{"formula": "(111) surface of β-PbF2", "case": "reaction Pb* + TMEDA(g) → Pb(TMEDA)* (TMEDA = tetramethylethylenediamine) at a top Pb atom (originally bonded to 7 F), surface unit cell of 1.35 nm²", "xc": "HSE06-D3(BJ)//r2SCAN+rVV10", "remark": "not checked against measurements", "reaction energy of ligand uptake [eV]": -1.14}
{"formula": "GaF3(01-12) at its fivefold site", "case": "reaction Ga(CF3COO)* + F* + CF3COOH(g) → Ga(CF3COO)2* + HF(g) at a top Ga atom (originally bonded to 5 F), 2.01 nm² cell", "xc": "RPBE//r2SCAN+rVV10", "remark": "not checked against measurements; a state may be metastable", "reaction energy of ligand uptake [eV]": 1.02}
{"formula": "HfO2(-111) (monoclinic, chlorinated surface, 9.2 Cl/nm²)", "case": "reaction Hf(SCH3)3* + Cl* + CH3SH(g) → Hf(SCH3)4* + HCl(g) at a top Hf atom (originally bonded to 4 O and 3 Cl), surface unit cell of 1.31 nm²", "xc": "RPBE//r2SCAN+rVV10", "remark": "not checked against measurements; includes the strain of a crowded layer; may include a rearrangement of the surface", "reaction energy of ligand uptake [eV]": 1.10}
{"formula": "amorphous SiO2 containing 1.4 free OH per nm²", "case": "reaction Si(CF3COO)3* + CF3COOH(g) → Si(CF3COO)4* + H* (on O) at a top Si atom (originally bonded to 4 O), surface unit cell of 1.45 nm²", "xc": "ωB97M-V//r2SCAN+rVV10", "remark": "not checked against measurements; a state is an ion pair, not a neutral adsorbed molecule; a state may be metastable; another Si also takes a fifth neighbour, which the equation doesn't show; crowded by its periodic images; one patch of a glass that a learned potential made; the site is in a strained three-membered ring; the surface is metastable, as it has a lower form", "reaction energy of ligand uptake [eV]": -0.85}
{"formula": "clean β-Ga2O3(010)", "case": "reaction Ga(dmae)2* + Hdmae(g) → Ga(dmae)3* + H* (on O) (dmae = 2-dimethylaminoethoxide) at a top Ga atom (originally bonded to 3 O), surface unit cell of 1.37 nm²", "xc": "ωB97M-V//r2SCAN+rVV10", "remark": "not checked against measurements; a state may be metastable; crowded by its periodic images; the surface is metastable, as it has a lower form", "reaction energy of ligand uptake [eV]": -1.54}
{"formula": "LaF3(0001)", "case": "reaction La(CF3COO)2* + F* + CF3COOH(g) → La(CF3COO)3* + HF(g) at a top La atom (originally bonded to 9 F), 1.33 nm² cell", "xc": "r2SCAN+rVV10", "remark": "not checked against measurements", "reaction energy of ligand uptake [eV]": -0.31}
{"formula": "m-HfO2(-111) fluorinated to 18.3 F per nm²", "case": "reaction HfBr3* + F* + HBr(g) → HfBr4* + HF(g) at a top Hf atom (originally bonded to 6 F; already out on the surface, 6.3 Å from its lattice site), rebuilt surface, 1.31 nm² simulation cell", "xc": "rev-vdW-DF2//r2SCAN+rVV10", "remark": "not checked against measurements; a state may be metastable; the surface has many rebuilt forms, and lower ones may exist; the surface is metastable, as it has a lower form", "reaction energy of ligand uptake [eV]": 0.52}
{"formula": "CaF2 (111)", "case": "reaction Ca(HCOO)* + F* + HCOOH(g) → Ca(HCOO)2* + HF(g) at a top Ca atom (originally bonded to 7 F), surface unit cell of 1.52 nm²", "xc": "r2SCAN+rVV10", "remark": "not checked against measurements", "reaction energy of ligand uptake [eV]": 0.10}